Cu2HgIn2Se5 (Cm)
functional: SG4
formation energy from the elements: -0.33 eV/atom

HfMnCrO6 (P312)
functional: r²SCAN
magnetization M: 0.56 μB per atom

TiZnCd2In3 (C2/m)
functional: MACE-MPA-0 (machine-learned potential)
formation energy from the elements: -0.01 eV/atom

LaPt2Zn3 (P6/mmm)
functional: PET-OMat-S (machine-learned potential)
formation energy from the elements: -0.72 eV/atom